Simulation summary

Calculations on TaPt in Cmcm (+1.5% equibiaxial strain in (010)) with HSE06 yield a cell volume per atom of 16.9 Å³/atom.
Calculations on Ba2Ag5BiSe2S4 in C2/m with HSE06 yield a calculated electronic band gap of 1.74 eV.
Calculations on Rb2CrH5 in P4/mmm with HISS (remark: not the ground state) yield a bulk elastic modulus of 21 GPa.
With PBEsol, we obtain for CrZnSn2O6 in R3 a θD^el of 442.7 K.
With LC-ωPBE, we obtain for KNaLi2Be4P4 in C2/m a shear sound speed (polycrystalline) of 4.701 km s⁻¹ and a θD^el of 611.9 K.
Calculations on TiVZn4 in P4/mmm with WC yield an electronic DOS in a window of about ±0.2 eV centered on the Fermi energy of 0.617 states/eV per atom.
With PET-MAD-S 1.6 (machine-learned potential), we obtain for SrTeF6 in C2/m (remark: without LO-TO splitting) a highest Γ-point phonon frequency of 561 cm^-1.
Calculations on Pb4Cd2Se5Te in P-3m1 with PBEsol (remark: doubtful: the gap is so narrow that the bands may be inverted) yield an effective mass of electrons of 0.14 m0.
With r²SCAN+SOC, we obtain for HfMoSn2S8 in C2/m an electronic DOS in a window of about ±0.4 eV centered on the Fermi energy of 0.433 states/eV per atom.
With r2SCAN, we obtain for BaAuSi in P-6m2 a cell volume per atom of 27.2 Å³/atom.
With r²SCAN+D3(BJ)-ATM, we obtain for Re3S2SeTe3 in Cm (P = 6 GPa) an electronic DOS in a window of about ±0.2 eV centered on the Fermi energy of 0.421 states/eV per atom.
With PBEsol, we obtain for Cs2TiBr5I in I4mm (remark: doubtful) an effective mass of electrons of 1.77 m0.